* SnLa2SrF4 (R-3m): hybrid DFT (HSE06) (remark: without spin-orbit coupling) theoretical band gap E_g 0.13 eV